Computed values

## Nb3Mo2N6 (space group P-6m2)
PBE results
crystal density: 8.02 g/cm3
decomposition energy ΔEd (compound minus competing phases): 61 meV/atom
crystal binding energy relative to isolated atoms: 6.68 eV atom⁻¹
electronic density of states at the Fermi level N(EF): 0.24 per eV per atom

## MoBr2F (space group Pmmn)
r²SCAN+rVV10 results
crystal density: 4.66 g/cm3
decomposition energy ΔEd (compound minus competing phases): 70 meV/atom
crystal binding energy relative to isolated atoms: 3.77 eV atom⁻¹

## Lu3O4Cl (space group R-3m)
r2SCAN results
crystal density: 8.64 g/cm3
decomposition energy ΔEd (compound minus competing phases): 58 meV/atom
crystal binding energy relative to isolated atoms: 6.78 eV atom⁻¹

## trivanadium pentoxide (V3O5) (space group Cmc2_1)
r²SCAN+U results
crystal density: 4.33 g/cm3
experimental value: V3O5 (low-temperature phase, P2/c): density = 4.72 g/cm³ (298 K, calculated from X-ray cell)

## Mn5F6 (space group R-3m)
r²SCAN+U results
crystal density: 2.82 g/cm3
decomposition energy ΔEd (compound minus competing phases): 333 meV/atom
electronic density of states at the Fermi level N(EF): 0.05 per eV per atom

## RbCl (space group Pm-3m)
r2SCAN results
crystal density: 3.30 g/cm3
decomposition energy ΔEd (compound minus competing phases): 21 meV/atom
crystal binding energy relative to isolated atoms: 3.23 eV atom⁻¹
experimental value: RbCl (Fm-3m): cohesive energy = 151.6 kcal/mol; RbCl (phase not stated): density = 2800 kg/m³ (cubic)

## antimony trifluoride (SbF3) (space group C2/m)
r²SCAN+rVV10 results
crystal density: 3.88 g/cm3
decomposition energy ΔEd (compound minus competing phases): 118 meV/atom
crystal binding energy relative to isolated atoms: 3.76 eV atom⁻¹
experimental value: SbF3 (Ama2): cohesive energy = 352 kcal/mol (298 K); SbF3 (orthorhombic, Ama2): density = 4.379 g/cm³ (294 K)

## Na2IrO4 (space group C2/c)
r²SCAN+rVV10 results
crystal density: 5.60 g/cm3
decomposition energy ΔEd (compound minus competing phases): 9 meV/atom
crystal binding energy relative to isolated atoms: 4.33 eV atom⁻¹

## ordered Cs0.5K0.5SCN (space group P1)
r2SCAN results
crystal density: 2.42 g/cm3
decomposition energy ΔEd (compound minus competing phases): 56 meV/atom
crystal binding energy relative to isolated atoms: 4.54 eV atom⁻¹

## ErFeSi (space group P4/nmm)
PBE results
crystal density: 8.05 g/cm3
decomposition energy ΔEd (compound minus competing phases): -34 meV/atom
electronic density of states at the Fermi level N(EF): 0.87 per eV per atom

## pararammelsbergite (nickel diarsenide)
r2SCAN results
crystal density: 7.20 g/cm3
decomposition energy ΔEd (compound minus competing phases): -53 meV/atom
crystal binding energy relative to isolated atoms: 3.74 eV atom⁻¹
electronic density of states at the Fermi level N(EF): 0.15 per eV per atom
experimental value: density = 7.244 g/cm³ (pararammelsbergite, 298 K, X-ray diffraction)

## (SF3)(AsF6) (space group P6_3)
PBE+D3 results
crystal density: 2.61 g/cm3